Computed values

At the r²SCAN level, the (010) surface of CaGa2S4 (space group P21/c) shows a surface energy of 0.61 J/m2.
According to r²SCAN, the (1 0 1) facet of ditantalum boride (Ta2B) (space group I4/mcm, #140) has a surface energy of 3.36 J/m2.
At the PBEsol level, the (1 0 2) facet of B2CoMo (space group Pnma, #62) (no spin) shows a surface energy of 3.24 J/m2.
At the r2SCAN+rVV10 level, the (1 0 0) facet of AgPt4Y (space group F-43m, #216) shows a surface energy of 1.95 J/m2.
According to r²SCAN, the (1 1 1) facet of pyrite-type platinum diantimonide has a surface energy of 1.11 J/m2.
According to r²SCAN, the (100) surface of La3Sc2Ga3O12 (space group Ia-3d) (remark: may be polar) has a surface energy of 1.53 J/m2.
According to r2SCAN+rVV10, the (102) surface of Ca5Au4 (space group P21/c) has a surface energy of 0.83 J/m2.
According to PBEsol, the (1 1 -1) facet of As3CuGe2 (space group Cc, #9) has a surface energy of 0.69 J/m2.
According to r²SCAN, the (1 1 1) facet of Al5Cu5Sr2 (space group Cmmm, #65) has a surface energy of 1.17 J/m2.
At the r2SCAN+rVV10 level, the (0001) facet of As3Sn4 (space group R-3m, #166) shows a surface energy of 0.52 J/m2.
According to r2SCAN+rVV10, the (120) surface of AgMg2GaS4 (space group Pmn21) has a surface energy of 0.65 J/m2.
At the r2SCAN+U level, the (010) surface of Li2MnGeO4 (space group Pmn21) shows a surface energy of 0.53 J/m2.
According to r²SCAN, the (010) surface of Mg3TeSe2 (space group Cc) has a surface energy of 0.44 J/m2.
According to r²SCAN, the (103) surface of TiIr3Al2 (space group P4/mmm) has a surface energy of 2.07 J/m2.
At the r²SCAN level, the (3 1 0) facet of AlCo6Sc12 (space group Im-3, #204) shows a surface energy of 1.52 J/m2.
According to r²SCAN, the (031) surface of Ti3W13 (space group Amm2) has a surface energy of 3.53 J/m2.